Within HSE, In13P11S3 [Cc] is found to have a calculated energy band gap of 1.52 eV.
Within QSGW, RbLi3TiS4 [P-43m] is found to have a calculated energy band gap of 5.50 eV.
Mg2N3Nb [P4_2/mnm] was studied in DD-r2SCANH with spin-orbit coupling, where its calculated energy band gap equals 3.73 eV.
Within HSE, GeP2Sr5 [Pnma] is found to have a calculated energy band gap of 0.75 eV.